Computed values

According to r2SCAN meta-GGA, the (110) surface plane of cubic Ru3Si7 in Im-3m has a surface energy of 1.5 J/m2.

According to r2SCAN meta-GGA, the (111) surface plane of cubic Nb3W in Fm-3m has a surface energy of 2.8 J/m2.

According to r2SCAN meta-GGA, the (10-1) surface of CaAl2O4 in P21 has a surface energy of 1.2 J/m2.

According to r2SCAN meta-GGA, the (201) surface plane of tetragonal ZrNi4As2 in P4_2/mnm has a surface energy of 1.6 J/m2.

According to r2SCAN meta-GGA, the (0001) surface plane of hexagonal YNbN2 in P6_3/mmc has a surface energy of 2.7 J/m2.

At the r2SCAN meta-GGA level, the (010) surface plane of monoclinic Cu2GeS3 in Cc shows a surface energy of 0.5 J/m2.

At the r2SCAN meta-GGA level, the (010) surface plane of orthorhombic HfAsSe in Immm shows a surface energy of 0.7 J/m2.

According to r2SCAN+rVV10, the (111) surface plane of tetragonal In3Se4 in I-42m has a surface energy of 0.3 J/m2.

According to r2SCAN meta-GGA, the (101) surface plane of orthorhombic LiCaTa2O6F in Imma (remark: may be polar) has a surface energy of 1.2 J/m2.

According to r2SCAN meta-GGA, the (20-1) surface plane of monoclinic In4SnO8 in C2/m has a surface energy of 0.8 J/m2.

According to r2SCAN meta-GGA, the (2-1-13) surface of Ni4Ga3Si in R3 (no spin) has a surface energy of 1.6 J/m2.

According to r2SCAN meta-GGA, the (210) surface plane of cubic Nb3Mo in Fm-3m has a surface energy of 2.7 J/m2.

At the r2SCAN meta-GGA level, the (110) surface plane of tolovkite (IrSbS) in P2_13 shows a surface energy of 1.6 J/m2.

At the r2SCAN meta-GGA level, the (001) surface plane of tetragonal Ca5Ag3 in I4/mcm shows a surface energy of 0.6 J/m2.

According to r2SCAN+D4, the (01-1) surface plane of triclinic AsTeS2 in P1 has a surface energy of 0.2 J/m2.

At the r2SCAN meta-GGA level, the (105) surface plane of tetragonal ThTc2Si2 in I4/mmm shows a surface energy of 1.7 J/m2.

At the DFT (PBEsol) level, the (110) surface plane of orthorhombic Pr2Rh2Cu in Cmce shows a surface energy of 1.4 J/m2.

At the r2SCAN+U level, the (-111) surface plane of triclinic SrCuO2(O2) in P-1 shows a surface energy of 0.5 J/m2.

According to r2SCAN meta-GGA, the (10-17) surface of Ti3Ru4Si in R-3m has a surface energy of 3.0 J/m2.

According to r2SCAN meta-GGA, the (001) surface plane of tetragonal Hf2Ga in I4/mcm has a surface energy of 2.1 J/m2.

At the r2SCAN+rVV10 level, the (010) surface plane of orthorhombic PbB4O7 in Pmn2_1 shows a surface energy of 1.0 J/m2.

According to r2SCAN meta-GGA, the (301) surface plane of tetragonal CaP2 in I4_122 (remark: perhaps lowered by a distortion) has a surface energy of 0.4 J/m2.

At the r2SCAN meta-GGA level, the (01-15) surface plane of rhombohedral HoMg2Co9 in R-3m shows a surface energy of 1.9 J/m2.

At the r2SCAN meta-GGA level, the (001) surface plane of tetragonal MgZnSiTe4 in I-4 shows a surface energy of 0.4 J/m2.